Rh–ring bond cleavage in adsorbed Rh(cyclo[CH₂CH₂CHCHCH₂CHCHCH]) on Rh(211), giving Rh* and cyclo[CH₂CH₂CHCHCH₂CHCHCH]*; r²SCAN+rVV10//rev-vdW-DF2 (remark: the same calculation in rev-vdW-DF2 missed its lab check; the barrier may be too low, as DFT didn't follow the whole path; DFT didn't follow the whole path; the slab's lower magnetic state isn't used); reaction barrier measured from the adsorbed reactant: 0.94 eV
Co at the (11-21)[1-100] symmetric tilt grain boundary in hcp Ru, substituting for Ru, 2.39 solute atoms per nm²; r²SCAN (remark: the functionals differ on the solute's moment); Co solute magnetic moment: 1.82 μ_B
ZrCl3 adsorbed on Si-terminated ZrSi2(021) (axes c < a < b); rev-vdW-DF2 (remark: this method missed its lab check on binding energies); harmonic Gibbs free energy of adsorption at 10 Pa and 200 °C: -2.05 eV; harmonic Gibbs free energy of adsorption at 10 Pa and 300 °C: -1.77 eV; harmonic Gibbs free energy of adsorption at 10 Pa and 400 °C: -1.49 eV
Ag at the Σ13 (431)[-111] symmetric tilt grain boundary in bcc Mo, one solute atom per 1.01 nm²; PBEsol (remark: the same calculation in r2SCAN missed its lab check); E_seg at the most favorable segregation site, relative to a substitutional site in bulk Mo (negative if bound): -0.68 eV
amorphous HfO₂ with 6.7×10¹⁴ OH/cm², reaction C4H10O3P* + H2O → BuPO3H2 + OH* at a full inhibitor layer of butylphosphonic acid (bound by BuPO3H2 + OH* → PC4H10O3* + H2O; 3.3 per nm²), in-plane cell area 1.19 nm²; ωB97M-V//r²SCAN+rVV10 (remark: r2SCAN+rVV10 missed its lab check on layers' densities and losses; one patch of a glass that a learned potential made); reaction energy from the separated reactants to the adsorbed products: -0.06 eV; reaction energy from the separated reactants to the separated products: 2.32 eV; ΔE_des (gaseous product): 2.38 eV
the gas-phase reaction MoOCl4 + Si(OCH3)(OSiH3)3 → MoO(OSi(OSiH3)3)Cl3 + CH3Cl, second reactant: a molecular model of a methoxy group; surface modeled: silica; ωB97X-D3(BJ); ΔS‡(298 K, 1 bar) relative to separated reactants on the singlet surface: -216.0 J/(mol K); zero-point energy of the singlet transition state relative to the separated reactants: -2.4 kJ mol⁻¹
amorphous InGaZnO4 (cooled at 3 K/ps), O atom (bonded to 2 In and 1 Ga at 1.83 to 2.12 Å), defect-free, quenched sample 7; r²SCAN with semicore states (remark: such values missed their lab check; a learned potential made the glass); ¹⁷O quadrupole coupling constant (C_Q): 5.26 MHz
β-phase Si₃N₄(0001) covered by 6.0 OH and 6.0 NH per nm², MoCl5 adsorbed on a full inhibitor layer of (dimethylamino)trimethylsilane (bound by SiMe3(NMe2) + H* → SiC3H9* + C2H7N; 2.0 per nm²), in-plane cell area 1.50 nm²; rev-vdW-DF2//r²SCAN+rVV10 (remark: not checked against measurements; the slab has a lower form); energy change on adsorption of the intact molecule (negative if bound): -0.36 eV
NH₂/H-terminated Si(100)-(2×1) (one of each per dimer, all NH₂ on the same side of the dimer row), reaction N-H* + SiH(NMe2)3 → N-SiH(NMe2)2* + HNMe2 (first ligand exchange), A_cell = 1.18 nm²; r²SCAN+rVV10 (remark: not checked against measurements); E_ads before reaction (negative = bound): -0.64 eV; reaction energy from separated reactants to separated products: -0.44 eV; net energy change from isolated reactants to isolated products at the most favorable site examined: -0.50 eV; energy of reaction with all products still adsorbed, relative to the isolated reactants: -0.75 eV; energy of desorption of the volatile reaction product: 0.31 eV
α-quartz silicon dioxide (P3₂21), C dopant on a Si site adjacent to a Mg dopant on a Si site, net charge -2 e; r²SCAN (remark: such values missed their lab check); initial-state ΔBE(Si 2p) vs. defect-free crystal (single atom at r = 3.9 Å from defect center): -2.51 eV; initial-state ΔBE(O 1s) vs. defect-free crystal (single atom at r = 4.2 Å from defect center): -1.19 eV; initial-state ΔBE(Si 2p) vs. defect-free crystal (single atom at r = 4.5 Å from defect center): -2.41 eV
an extra Ag atom in amorphous Ti42Si8N50, relaxed from the largest voids, mean over sites; RPBE on r²SCAN geometries (remark: not checked against measurements; a learned potential made the glass; the glass settled further at some sites); E_sol vs. bulk Ag: 1.17 eV
gas-phase EI fragmentation pathway BCl₃(OH₂) + e⁻ → [BCl₃]⁺ + H₂O + 2e⁻; PBE0-D3(BJ)//ωB97X-D3(BJ) (remark: not checked against measurements); reaction threshold energy from thermochemistry at 0 K: 11.46 eV
Hf5NiSb3 (P63/mcm), r2SCAN structure; PBEsol + Boltzmann transport with a constant relaxation time (remark: the same calculation in r2SCAN missed its lab check on Hall coefficients for a constant mean free path; the mean Hall coefficient's sign depends on the scattering that is assumed; so anisotropic that a polycrystal's value can lie far from the mean); weak-field ordinary Hall coefficient at 295 K with the magnetic field along the a axis: 1.54 ×10⁻¹⁰ m³/C; ordinary Hall resistivity per unit field ρH/B at 295 K for weak B along c (negative for electron-like conduction): -12.0 ×10⁻¹⁰ m³/C; ordinary ⟨RH⟩ (295 K, B → 0, orientation average): -2.96 ×10⁻¹⁰ m³/C
reaction 6 AlH3(N(CH3)3)(g) + 4 Ti(CH3)Cl3(g) → TiAl2(s) + 3 TiCl4(g) + 4 AlH2(CH3)(g) + 6 N(CH3)3(g) + 5 H2(g); r²SCAN+rVV10//rev-vdW-DF2 (remark: this method missed its lab check, putting depositions too far uphill); electronic energy of reaction: 3.23 eV; reaction free energy at 200 °C with each gas at 1 bar: -2.24 eV; reaction free energy at 300 °C with each gas at 1 bar: -3.28 eV; reaction free energy at 400 °C with each gas at 1 bar: -4.32 eV
bare Ir(111), ordered monolayer of the thiol C18H38S (R-SH → RS* + ½ H2, R = octadecyl), 5.24 molecules per nm², 1 per cell; optB88-vdW on rev-vdW-DF2 geometries (remark: not checked against measurements; noisy by about 0.05 eV); work function of the unfunctionalized surface: 5.77 eV
H interstitial in 1:3:2 (In:Ga:Zn) amorphous In-Ga-Zn oxide, defect charge -1, OH group bound through O to Ga, Zn and In at 1.84, 2.15 and 2.64 Å, respectively, next-nearest O at 1.71 Å from H; r²SCAN (remark: a learned potential made the glass; this method's wavenumbers just missed their lab check); calculated harmonic O-H stretch frequency: 3162 cm-1; O-H bond length: 0.994 Å; net charge on H by Bader partitioning: 0.63 e